First-principles data

## N5TiZr4 [I4/m, no. 87]
MACE-MPA-0 (machine-learned potential) results
enthalpy of formation: -1.71 eV per atom

## CaNNiP [P4/nmm, no. 129]
WC results
DOS near EF (about ±0.2 eV): 0.397 states/eV per atom

## AlGa4In3P8 [Pm, no. 6], Ga_In (q = 0) (site 1 of 3), 32-atom supercell, elemental reference states
TPSS results
remark: doubtful: it includes the strain energy of another functional's geometry
ΔEf: -0.58 eV

## Mn2Rh6B [Fm-3m], neutral B interstitial, 36-atom cell
HSE06 results
DOS near EF (about ±0.4 eV): 0.505 states/eV per atom
spin polarization P close to the Fermi level: 7.44 %

## F6FeFr3 (110) surface [Fm-3m, no. 225], slab thickness = 13.5 Å
HSE06 results
calculated bandgap: 5.10 eV

## AuCoSn4 (101) surface [P4/mmm, no. 123], slab thickness = 7.4 Å
HSE06 results
remark: doubtful
vacuum work function: 4.38 eV

## LaRu4Y [F-43m, no. 216], Mn_Ru, site fraction 1/16
PBEsol results
remark: doubtful
net spin magnetic moment per cell: 3.374 Bohr magnetons

## Ru5W, (10-10) film, ~8 Å thick ({11-20} of the parent hexagonal lattice), outermost Ru replaced by Cu
PBEsol results
vacuum work function: 5.04 eV

## OSiTi3 [Cmcm, no. 63], Ge_Si, site fraction 1/6
PBEsol results
substitution energy E_sub: 0.28 eV

## C2NTi8 [C2/m, no. 12]
MACE-MPA-0 (machine-learned potential) results
lowest zone-center optical phonon frequency (negative if imaginary): 97.38 cm-1

## GaIn4P4Sb [Imm2, no. 44]
r2SCAN results
enthalpy of formation: -0.32 eV per atom

## Y4Hf4Zn7Cd [I4/mmm], middle pair
PBEsol results
DOS near EF (about ±0.4 eV): 0.724 states/eV per atom
E(pair) − E(isolated defects): -0.078 eV

## GeNi8 [I4/mmm, no. 139], H_i (q = 0), 27-atom host supercell
r2SCAN results
remark: doubtful: the average over energy may be far from the value at the Fermi level itself, and can even change the other way
spin polarization P close to the Fermi level: -57.63 %

## CoTeY3 (110) surface [P21/m, no. 11], slab thickness = 6.9 Å
LDA results
DOS near EF (about ±0.2 eV): 1.105 states/eV per atom

## NbPd3Zr4 (110) surface [P4/mmm, no. 123], slab thickness = 7.2 Å
r2SCAN results
vacuum work function: 3.98 eV

## AuTa2 (100) surface [Fmmm, no. 69], slab thickness = 9.1 Å
MS-PBEl results
vacuum work function: 3.95 eV